{"compound": "CoNiZnAl", "space_group": "F-43m", "method": "DFT-r2SCAN", "N(EF) [per eV per atom]": 0.26}
{"compound": "NiP4", "space_group": "P21/c", "method": "DFT-r2SCAN", "N(EF) [per eV per atom]": 0.46}
{"compound": "Sc2Ni3In5", "space_group": "Cmc21", "method": "DFT-r2SCAN", "N(EF) [per eV per atom]": 0.50}
{"compound": "ordered Ga0.375Al0.625", "space_group": "Cmmm", "method": "DFT-r2SCAN", "N(EF) [per eV per atom]": 0.37}
{"compound": "CeZn2Al2", "space_group": "I4/mmm", "method": "DFT-r2SCAN", "N(EF) [per eV per atom]": 0.34}
{"compound": "Co2Al9", "space_group": "P21/c", "method": "DFT-r2SCAN", "N(EF) [per eV per atom]": 0.23}
{"compound": "LaCrAl11", "space_group": "C2/m", "method": "DFT-r2SCAN", "N(EF) [per eV per atom]": 0.41}
{"compound": "Zr2MoAl3", "space_group": "R-3m", "method": "DFT-r2SCAN", "N(EF) [per eV per atom]": 0.69}
{"compound": "Ag6Al", "space_group": "I4/mmm", "method": "DFT-r2SCAN", "N(EF) [per eV per atom]": 0.27}
{"compound": "Ca2Pd6As2P3", "space_group": "I4/mmm", "method": "DFT-r2SCAN", "N(EF) [per eV per atom]": 0.40}
{"compound": "Pt2PdSb", "space_group": "P4/mmm", "method": "DFT-r2SCAN", "N(EF) [per eV per atom]": 0.90}
{"compound": "Hf2MoIr", "space_group": "P4/mmm", "method": "DFT-r2SCAN", "N(EF) [per eV per atom]": 0.75}